DFT results

crystal, symmetry, case, theory, remark, result
rhombohedral barium titanium oxide, "R3m, #160", strontium incorporated on the titanium sublattice, DD-RSH-CAM, a further charge may be stable, highest stable charge 0.00 e; lowest stable charge -2 e
monoclinic Al7BN8, "Cm, #8", "magnesium incorporated on the aluminum sublattice, an ordered alloy, on the 4b site with 4 N neighbours at a mean 1.90 Å", DD-RSH-CAM, this method missed its lab check, highest stable charge 3 e
2H-WS2, P63/mmc, Nb on W's site, HSE, this method missed its lab check, highest stable charge 0.00 e; lowest stable charge -1 e
alpha-aluminum trifluoride, -, cobalt interstitial, r2SCAN with HSE06 band edges, a lower state may be missing; the carriers may be the host's own; a charge may not be stable; the guest may have taken a host atom's site, highest stable charge 3 e
hexagonal boron nitride, -, chlorine incorporated on the nitrogen sublattice, HSE, a further charge may be stable, highest stable charge 2 e; lowest stable charge -2 e
zinc-blende boron arsenide, -, molybdenum interstitial, r2SCAN with HSE06 band edges, a lower state may be missing; a charge may not be stable, highest stable charge 2 e
beta-silicon carbide, -, hydrogen interstitial, DD-RSH-CAM, this method missed its lab check, highest stable charge 1 e; lowest stable charge -1 e
monoclinic Al3YN4, "Cm, #8", "sodium interstitial, an ordered alloy", HSE, a lower state may be missing; a further charge may be stable; this method missed its lab check, highest stable charge 1 e; lowest stable charge 0.00 e
rhombohedral PZT 50/50, "R3m, #160", vanadium incorporated on the zirconium sublattice, HSE, this method missed its lab check, highest stable charge 1 e
Dy2O3, Ia-3, interstitial Al, r2SCAN with HSE06 band edges, a lower state may be missing; a further charge may be stable, highest stable charge 3 e; lowest stable charge 2 e
1T-hafnium disulphide, "P-3m1, #164", tungsten incorporated on the hafnium sublattice, r2SCAN+rVV10 with HSE06 band edges, -, highest stable charge 2 e; lowest stable charge -1 e
zinc-blende GeSi, F-43m, Er on Ge's site, DD-RSH-CAM, this method missed its lab check, highest stable charge 1 e; lowest stable charge -1 e
zinc-blende boron phosphide, -, chromium interstitial, DD-RSH-CAM, a lower state may be missing; a charge may not be stable; this method missed its lab check, highest stable charge 2 e; lowest stable charge -1 e
diamond (carbon), -, substitutional calcium dopant, r2SCAN with HSE06 band edges, -, highest stable charge 2 e; lowest stable charge -2 e
orthorhombic hafnium dioxide, "Pca2_1, #29", niobium incorporated on the hafnium sublattice, r2SCAN with HSE06 band edges, this method missed its lab check, highest stable charge 1 e
tetragonal zirconium oxide, "P4_2/nmc, #137", platinum incorporated on the zirconium sublattice, HSE, a further charge may be stable; the carriers may be the host's own; a charge may not be stable, highest stable charge 6 e
alpha-aluminium oxide, -, yttrium incorporated on the aluminum sublattice, r2SCAN with HSE06 band edges, -, highest stable charge 1 e; lowest stable charge 0.00 e
germanium-I, -, substitutional selenium dopant, DD-RSH-CAM, a further charge may be stable; a charge may not be stable; this method missed its lab check, highest stable charge 2 e
quartz (silicon dioxide), "P3_221, #154", iron incorporated on the silicon sublattice, DD-RSH-CAM, the carriers may be the host's own; a charge may not be stable; this method missed its lab check, highest stable charge 2 e
InAl7N8, Cm, "Cr on In's site, an ordered alloy", r2SCAN with HSE06 band edges, a further charge may be stable; a charge may not be stable; this method missed its lab check, highest stable charge 3 e
zinc-blende gallium(III) arsenide, -, iridium incorporated on the gallium sublattice, r2SCAN with HSE06 band edges, a charge may not be stable, highest stable charge 2 e
2H-tungsten diselenide, -, potassium incorporated on the tungsten sublattice, DD-RSH-CAM, -, highest stable charge 0.00 e; lowest stable charge -2 e
HfZrO4, P-1, "La on Hf's site, an ordered alloy", r2SCAN with HSE06 band edges, this method missed its lab check, highest stable charge 1 e; lowest stable charge -1 e
triclinic ordered GeSe0.75S0.25, "P-1, #2", "hafnium incorporated on the germanium sublattice, an ordered alloy, on the 2i site with 1 S + 2 Se neighbours at a mean 2.53 Å", r2SCAN+rVV10 with HSE06 band edges, a lower state may be missing; a further charge may be stable, highest stable charge 2 e; lowest stable charge 0.00 e
wurtzite AlN, P63mc, Sn on Al's site, HSE, this method missed its lab check, highest stable charge 1 e; lowest stable charge -1 e
wurtzite ZnO, P63mc, In on Zn's site, r2SCAN with HSE06 band edges, a further charge may be stable; this method missed its lab check, highest stable charge 1 e; lowest stable charge 0.00 e
alpha-germanium monotelluride, -, lithium interstitial, DD-RSH-CAM, a lower state may be missing; this method missed its lab check, highest stable charge 1 e; lowest stable charge 0.00 e
bixbyite In2O3, Ia-3, "Ba on In's site, on the 8a site with 6 O neighbours at a mean 2.18 Å", r2SCAN with HSE06 band edges, a further charge may be stable; this method missed its lab check, highest stable charge 0.00 e; lowest stable charge -1 e
molybdenite (molybdenum(IV) sulfide), "P6_3/mmc, #194", iron interstitial, DD-RSH-CAM, a lower state may be missing; a further charge may be stable; this method missed its lab check, highest stable charge 2 e; lowest stable charge -1 e
zinc-blende indium(III) phosphide, -, nitrogen interstitial, HSE, a lower state may be missing; this method missed its lab check, highest stable charge 1 e; lowest stable charge 0.00 e
wurtzite cadmium(II) sulfide, "P6_3mc, #186", carbon incorporated on the cadmium sublattice, HSE, a further charge may be stable, highest stable charge 2 e; lowest stable charge 0.00 e
diamond cubic Si, Fd-3m, F on Si's site, HSE, -, highest stable charge 1 e; lowest stable charge -1 e